DFT results

formula; space group; method; remark; result
orthorhombic rubidium lead tribromide (RbPbBr3); Cmcm; r2SCAN+rVV10; -; "density ρ 5.00 g/cm³; energy above the convex hull of competing phases 8 meV/atom; atomization energy per atom 3.13 eV per atom"
4H-SiC sample with 10^17 gallium impurity atoms per cubic centimeter, grown at an anion share of 1 and a temperature of 1200 °C; -; VASP (PBEsol with hybrid band edges); in holes, at the solubility limit; log10 of the maximum achievable doping in cm⁻³ 14.51